Computed values

vacuum-separated ZrO₂ (100) slab containing 8 cation planes and constructed from the non-centrosymmetric orthorhombic structure (space group Pca2_1), uncapped clean surfaces, c-axis polar; r2SCAN+rVV10 (remark: not checked against measurements); mean cation–O bond length for 2-coordinate O at the surface: 2.02 angstrom; average net atomic charge (Bader) of surface oxygen with 2 cation neighbors: -1.27 e; mean cation–O bond length for 3-coordinate O at the surface: 2.10 angstrom; average net atomic charge (Bader) of surface oxygen with 3 cation neighbors: -1.32 e; mean cation–O bond length for 4-coordinate O at the surface: 2.24 angstrom; average net atomic charge (Bader) of surface oxygen with 4 cation neighbors: -1.35 e
vacuum-separated Hf₀.₅Zr₀.₅O₂ (011) slab containing 8 cation planes and constructed from the non-centrosymmetric orthorhombic structure (space group Pca2_1), P ∥ c, alt. Hf/Zr planes, 1×2 cell, 1 O²⁻ per 75 Å² relocated from (−) face to (+) face; r2SCAN+rVV10 (remark: not checked against measurements); average bond length of 2-fold coordinated O at the negative polar surface: 2.02 angstrom; avg. O Bader charge (bound to 2 cations, negative polar face): -1.27 e; average bond length of 3-fold coordinated O at the negative polar surface: 2.12 angstrom; avg. O Bader charge (bound to 3 cations, negative polar face): -1.32 e
a free-standing (100) film of 8 cation layers cut from polar orthorhombic (Pca21) HfO2, polar axis c, bare; r2SCAN+rVV10 (remark: not checked against measurements); mean cation–O bond length for 2-coordinate O at the surface: 2.01 angstrom; average net atomic charge (Bader) of surface oxygen with 2 cation neighbors: -1.27 e; mean cation–O bond length for 3-coordinate O at the surface: 2.07 angstrom; average net atomic charge (Bader) of surface oxygen with 3 cation neighbors: -1.30 e; mean cation–O bond length for 4-coordinate O at the surface: 2.22 angstrom; average net atomic charge (Bader) of surface oxygen with 4 cation neighbors: -1.34 e